DFT results

compound; symmetry; method; bulk modulus [GPa]; experimental value
CoPt2IrO6; #74; r2SCAN+U; 220; -
NiBe2; I4/mmm; r2SCAN; 167; -
CoAl2O4; #227; r2SCAN+U; 211; -
Ti2Mn3Si; #194; r2SCAN; 112; -
Mo3B2; #65; r2SCAN; 311; -
KBaGdWO6; #216; r2SCAN+rVV10; 148; -
SiO2; #119; r2SCAN; 25; SiO2 (amorphous, silica glass): bulk modulus 37 GPa
Na2BiO3; #5; r2SCAN; 68; -